{"formula": "amorphous InGaZnO4 of low density (5.53 g/cm³)", "case": "O atom (neighbours Ga at 1.83 Å (which has 4 O), Ga at 1.92 Å (4 O), In at 2.06 Å (5 O); 1.38 Å from the defect) at an O vacancy (charge +2; the missing O was bonded to 1 In, 2 Ga and 1 Zn; nearest metals Ga at 2.1 Å, Ga at 2.2 Å, In at 2.5 Å, Zn at 2.8 Å and Ga at 3.7 Å)", "xc": "LAK with a full core hole on r2SCAN geometries", "remark": "such values missed their lab check; a learned potential made the glass", "O K-edge XANES onset shift (same atom, with defect minus without) [eV]": 0.53, "O K-edge XANES centroid shift (same atom, with defect minus without) [eV]": 0.51}
{"formula": "amorphous In-Ga-Zn oxide (In:Ga:Zn = 4:2:3)", "case": "O atom (neighbours Ga at 1.82 Å (which has 4 O), Ga at 1.85 Å (4 O), In at 2.07 Å (5 O); 2.33 Å from the defect) at an O vacancy (charge +2; the missing O was bonded to 2 In, 1 Ga and 1 Zn; nearest metals Ga at 2.0 Å, In at 2.1 Å, In at 2.5 Å, Zn at 2.6 Å and Zn at 3.2 Å)", "xc": "LAK with a full core hole on r2SCAN geometries", "remark": "such values missed their lab check; a learned potential made the glass", "O K-edge XANES onset shift (same atom, with defect minus without) [eV]": 0.09, "O K-edge XANES centroid shift (same atom, with defect minus without) [eV]": 0.37}